Computed values

When Hf2TiSiO8 (Imm2) is calculated with DFT (PBE) (remark: doubtful: it includes the strain energy of another functional's geometry), the excess enthalpy over a mechanical mixture of Immm TiSi3O8 and Immm Hf3TiO8 is 55.32 meV per atom.